Computed values

With rVV10, we obtain for C6H16O14 (space group No. 2) (external pressure of 2 GPa) a CBM effective mass of 0.67 m_e.

Calculations on AuCoS2 (space group No. 166) with r2SCAN meta-GGA yield a ΘD (elastic) of 322.6 K.

Calculations on Cd2SnGeP3As (space group No. 8) with MACE-MPA-0 (machine-learned potential) yield a cell volume per atom of 25 Å^3/atom.

Calculations on PtCoO2 delafossite (under uniaxial strain of -1% in the [1-100] direction) with r2SCAN meta-GGA yield a cell volume per atom of 10 Å^3/atom.

Calculations on AlB2-type TaB2 (space group P6/mmm) (+2.4% uniaxial strain along [11-20]) with r2SCAN meta-GGA (remark: without LO-TO splitting) yield a top zone-centre optical mode of 792 cm-1.

Calculations on Lu4AsP3 (space group No. 221) with r2SCAN meta-GGA yield a cell volume per atom of 21 Å^3/atom.

With DFT-LDA, we obtain for HfZrIr2Co2In2 (space group No. 115) (under biaxial strain of -2.4% in the (001) plane, other dimensions fixed) a net magnetization of 0.2 μB/atom.

Calculations on CrPd2Ag (space group No. 123) with PET-OMat-S (machine-learned potential) yield a G_VRH of 56.11 GPa, a Young's modulus (Voigt–Reuss–Hill average) of 146.4 GPa, a C11 of 179.8 GPa, a C12 of 79.91 GPa, a C13 of 111.3 GPa and a C33 of 163.3 GPa.